Calculated properties

Within r2SCAN, the point defect B_Sn in inverse spinel SnZn₂O₄ (space group P4₁22) (remark: this charge state isn't settled) is found to have a Bader charge of the B atom (defect charge +3) of 2.42 e. Within r²SCAN+rVV10, B on Te's site in ZnTe (space group F-43m) is found to have a Bader charge of the B atom (defect charge +1) of -0.34 e and a Bader charge of the B atom (defect charge 0) of -0.39 e. The point defect B_Cd in sphalerite-type CdTe was studied in r²SCAN+rVV10, where its Bader charge of the B atom (defect charge +1) equals 0.13 e. The point defect Bᵢ in cubic Al₈SbAs₇ (space group F-43m) (ordered phase of the alloy) was studied in r2SCAN (remark: this charge state isn't settled), where its Bader charge of the B atom (defect charge +3) equals -2.51 e. Within r2SCAN, the point defect B_O in tetragonal ZrSiO₄ (space group I4₁/amd) is found to have a Bader charge of the B atom (defect charge +5) of 2.43 e, a Bader charge of the B atom (defect charge +3) of 1.69 e, a Bader charge of the B atom (defect charge +2) of 0.47 e, a Bader charge of the B atom (defect charge +1) of -0.07 e, a Bader charge of the B atom (defect charge 0) of -0.79 e and a Bader charge of the B atom (defect charge -1) of -1.44 e.